First-principles data

formula & space group & case & functional & calculated smallest direct gap [eV] \\
\hline
SiZrO$_4$ & R$\bar{3}$m & - & mBJ & 2.750 \\
ordered WS$_{0.25}$Se$_{1.75}$ & P3m1 & +1.2% isotropic strain within the (0001) plane & DFT (PBE) & 0.944 \\
NaAu$_7$O$_4$ & C2/m & - & DFT (PBE) & 0.567 \\
ordered SnS$_{0.5}$Se$_{1.5}$ & P$\bar{3}$m1 & - & r2SCAN+D3(BJ) & 1.163 \\